Within LAK on r²SCAN geometries, an In atom (bonded to 5 O; 2.73 Å from the defect) at interstitial H (charge +1; as a hydroxyl; nearest metals In at 2.6 Å, In at 2.7 Å, In at 2.7 Å, Zn at 2.7 Å and Zn at 3.6 Å) in low-density a-InGaZnO$_{4}$ model with ρ = 5.24 g·cm⁻³ (remark: such values missed their lab check, which had only other elements; a learned potential made the glass) is found to have a ¹¹⁵In quadrupole coupling C_Q (eQV_zz/h) of 200 MHz.
Within ωB97X-D3(BJ), gaseous Ru(dmpd)(CH3) (dmpd: 2,4-dimethylpentadienyl) is found to have a permanent dipole moment of 2.42 D.
Within RPBE, interstitial Cl in W5Si3 (I4/mcm) (remark: not checked against measurements; a host atom left its site as it relaxed) is found to have a relative formation energy of Cl (most stable site = 0) under extreme W-rich conditions, at which a native defect forms at no energy cost of 3.20 eV, a relative formation energy of Cl (most stable site = 0) under extreme Si-rich conditions, at which a native defect forms at no energy cost of 3.68 eV and a relative formation energy of Cl (most stable site = 0) at chemical potentials midway between the two limits of 3.41 eV.
Within PBEsol ΔSCF on r²SCAN+rVV10 geometries, a Cl atom (bonded to Zr, and to 2 Ru of the surface; one of 2 alike) of intact adsorbed ZrCl4 on pristine ruthenium (0001) substrate (at a coverage of 0.99/nm²) (remark: its lab check passed, but had no case like this) is found to have a Cl 2p3/2 binding energy (referenced to the Fermi level, calibrated to one measured line) of 199.08 eV.